DFT results

Task: estimate the HSE06 with spin-orbit coupling result for PbSnC4N2H16I4Br2 (P1).
Answer: HSE06 band-gap energy (SOC included) 1.45 eV, HSE06 spin-splitting energy ΔE at the VBM 43 meV, HSE06 k-linear spin-splitting coefficient at the VBM 0.96 eV Å, Rashba-like share of the spin pattern at the top of the valence band (HSE06 hybrid functional) 64 %, uniaxial share of the spin texture around the valence band maximum, calculated with HSE06 87 % and overall single-axis fraction of the VBM spin texture (HSE06) 86 %

As measured, SrHfO3 (cubic perovskite, Pm-3m) has a band gap of 6.1 eV.
Q: What does HSE06 with spin-orbit coupling give for SrHfO₃ (P4mm)?
A: The HSE06 band-gap energy (SOC included) is 5.32 eV, the HSE06 spin-splitting energy ΔE at the VBM is 0.000 meV, the Rashba parameter at the valence band maximum (HSE06) is 0.00 eV Å, the conduction-band Δ_SO (HSE06+SOC) is 0.235 eV, the conduction-band-edge spin splitting calculated with HSE06 is 6 meV and the HSE06 Rashba coefficient α_R at the CBM is 0.21 eV Å.

Q: What does HSE06 with spin-orbit coupling give for GeSb2B6N6Te (P3)?
A: The HSE06 band-gap energy (SOC included) is 0.49 eV, the HSE06 spin-splitting energy ΔE at the VBM is 246 meV, the conduction-band-edge spin splitting calculated with HSE06 is 6 meV, the linear-in-k spin-splitting parameter of the conduction band edge from HSE06 is 0.49 eV Å, the HSE06 Rashba fraction of the CBM spin texture is 100 % and the uniaxial spin fraction at the CB edge (HSE06) is 50 %.

Task: estimate the HSE06 with spin-orbit coupling result for CuHgGaTe₃ (Cm).
Answer: HSE06 band-gap energy (SOC included) 0.29 eV, HSE06 spin-splitting energy ΔE at the VBM 20 meV, HSE06 k-linear spin-splitting coefficient at the VBM 1.32 eV Å, Rashba-like share of the spin pattern at the top of the valence band (HSE06 hybrid functional) 79 %, uniaxial share of the spin texture around the valence band maximum, calculated with HSE06 90 % and overall single-axis fraction of the VBM spin texture (HSE06) 79 %